{"compound": "Fe5O11Pb4", "space_group": "I-4", "method": "r2SCAN+U", "cell volume per atom [A^3/atom]": 15.4}
{"compound": "AsHg4I", "space_group": "P4/nbm", "method": "r2SCAN+rVV10", "formation enthalpy [eV atom⁻¹]": -0.01}
{"compound": "MgNiO2", "space_group": "P4/mmm", "method": "r2SCAN+U", "shear modulus [GPa]": 124, "Young's modulus [GPa]": 305}
{"compound": "BiIn2O6Rb", "space_group": "R-3", "method": "r²SCAN", "magnetization M [μB/atom]": 0.00}
{"compound": "Br2CuO2Sr2", "space_group": "I4/mmm", "method": "r2SCAN+rVV10", "area-normalized exfoliation energy [meV/Å^2]": 19.4, "exfoliation energy excluding the vdW contribution [meV/Å^2]": 5.0}
{"compound": "AlFe4Si2V", "space_group": "P4/mmm", "method": "r²SCAN", "formation enthalpy [eV atom⁻¹]": -0.36}
{"compound": "BCr2O5", "space_group": "C2/c", "method": "PBE", "largest local moment [Bohr magnetons]": 2.03, "net magnetization [T]": 0.00, "magnitude of the spin polarisation of the Fermi-level density of states [%]": 0.0, "lowest energy among non-FM spin configurations, referenced to FM [meV per magnetic atom]": -1}
{"compound": "K2O5PdTe", "space_group": "Cmcm", "method": "r²SCAN", "magnetization M [μB/atom]": 0.00}
{"compound": "GaSnTa6", "space_group": "Pm-3", "method": "PBE", "crystallographic density Dx [g/cm3]": 14.54, "cohesive energy of the solid [eV atom⁻¹]": 6.87, "DOS at the Fermi level [per eV per atom]": 1.60}
{"compound": "B3BeO6Rb", "space_group": "P-6", "method": "r2SCAN+rVV10", "formation enthalpy [eV atom⁻¹]": -2.63}
{"compound": "K3S4V", "space_group": "I-43m", "method": "r²SCAN", "crystallographic density Dx [g/cm3]": 2.20, "energy above the lowest-energy combination of other phases [meV/atom]": 53, "cohesive energy of the solid [eV atom⁻¹]": 3.72}
{"compound": "CrLi2N2", "space_group": "Ibam", "method": "r²SCAN", "magnetization M [μB/atom]": 0.00}
{"compound": "CrFeLiO6Os", "space_group": "R3", "system": "transition: Curie", "method": "r2SCAN linear response", "paramagnetic Curie temperature θp from linear-response theory [K]": -526}
{"compound": "K3FeS4", "space_group": "Fmm2", "method": "PBE", "formation enthalpy [eV atom⁻¹]": -0.78}
{"compound": "BiO2", "space_group": "I4_1/amd", "method": "r2SCAN+D4", "crystallographic density Dx [g/cm3]": 8.10}
{"compound": "Bi4GeTe7", "space_group": "P-3m1", "method": "optB86b-vdW", "cell volume per atom [A^3/atom]": 33.3}